{"formula": "(112) Pd6AuHg surface", "sg": "C2/m", "xc": "RPBE", "hydrogen adsorption energy calculated with the RPBE functional [eV]": -0.48, "E_ads of OH (RPBE) [eV]": 0.86, "RPBE adsorption energy difference ΔE_H − ΔE_OH [eV]": -1.33}
{"formula": "SrPd3O6", "sg": "Cmmm", "xc": "r2SCAN", "average volume per atom [Å³/atom]": 12}